Calculations on RbO$_2$ (No. 71) with r2SCAN meta-GGA yield a magnetization of 0.20 T.
With r2SCAN meta-GGA, we obtain for Fe$_7$Ge (No. 139) a magnetization of 2.23 T and a spin polarization P at the Fermi energy of -32 %.